{"compound": "YTiCo11", "space_group": "Imm2, #44", "method": "r2SCAN", "Y 4d orbital occupancy per atom": 2.4, "Y 4d-band center vs. E_F (occupied states) [eV]": -2.81, "Ti 3d orbital occupancy per atom": 3.0, "Ti 3d-band center vs. E_F (occupied states) [eV]": -2.57, "Co 3d orbital occupancy per atom": 7.8, "Co 3d-band center vs. E_F (occupied states) [eV]": -2.86}
{"compound": "Y6C2TeSe3", "space_group": "C2/m, #12", "method": "r2SCAN", "ε_2^inter(3 eV)": 5.5, "ε_2^inter(5 eV)": 8.2}
{"compound": "Tm2HgSe4", "space_group": "Fd-3m, #227", "method": "HSE06", "remark": "4f levels left out", "calculated minimum direct energy gap [eV]": 0.61}
{"compound": "MgPd2Ga2", "space_group": "P4/mbm", "method": "r2SCAN", "remark": "metallic, and in good metals electrons carry most of the heat", "ratio of bulk modulus to shear modulus": 2.65, "longitudinal speed of sound [km/s]": 4.88, "sound velocity v_T (shear mode) [km/s]": 2.45, "average sound speed v_avg [km/s]": 2.74, "Debye temperature (Θ_D) [K]": 325, "theoretical minimum κ_L [W m⁻¹ K⁻¹]": 0.86}
{"compound": "LaCeVN4", "space_group": "Cmcm, #63", "method": "r2SCAN", "zz component of the La electric-field-gradient tensor in its principal axis system [×10²¹ V/m²]": -7.21, "(V_xx − V_yy)/V_zz at the La site": 0.38, "abs(C_Q) for La [MHz]": 35.9, "maximum lanthanum nuclear quadrupole resonance (NQR) frequency [MHz]": 7.58, "zz component of the V electric-field-gradient tensor in its principal axis system [×10²¹ V/m²]": 6.55, "(V_xx − V_yy)/V_zz at the V site": 0.04}
{"compound": "CaSi3", "space_group": "I4/mmm, #139", "method": "r2SCAN", "V/N [Å³ per atom]": 18.5}
{"compound": "PaHCl2", "space_group": "P6_3/mmc, #194", "method": "r2SCAN+rVV10", "intensity reflection coefficient at 450 nm [%]": 10, "intensity reflection coefficient at 550 nm [%]": 5, "intensity reflection coefficient at 633 nm [%]": 9, "intensity reflection coefficient at 650 nm [%]": 10}
{"compound": "Mg3TcN4", "space_group": "Pmn2_1, #31", "method": "r2SCAN", "magnetization [T]": 0.11, "spin polarisation P(E_F) [%]": 100}
{"compound": "ThB4", "space_group": "P4/mbm, #127", "method": "r2SCAN", "real part of the dielectric function at 633 nm": -0.76, "dielectric loss factor ε″ at 633 nm wavelength": 14}
{"compound": "C8H9N3O2", "space_group": "P-1", "method": "r2SCAN+rVV10", "electron DOS effective mass [m_0]": 9.0, "N_C (300 K) [cm^-3]": 6.8e+20, "ΔE to next CB [eV]": 0.00, "effective mass of holes [m_0]": 10, "valence-band density-of-states effective mass [m_0]": 7.8, "effective density of states for holes at T = 300 K [cm^-3]": 5.4e+20}
{"compound": "AgCdVO4", "space_group": "Pnma, #62", "method": "r2SCAN + spin-orbit coupling", "electronic band gap at the r2SCAN+SOC level [eV]": 2.34}
{"compound": "ordered Sr0.5Ca0.5Ga2", "space_group": "Imm2, #44", "method": "r2SCAN", "Ga 4s orbital occupancy per atom": 1.2, "Ga 4s-band center vs. E_F (occupied states) [eV]": -6.77, "Ga 4p orbital occupancy per atom": 2.5, "Ga 4p-band center vs. E_F (occupied states) [eV]": -2.95}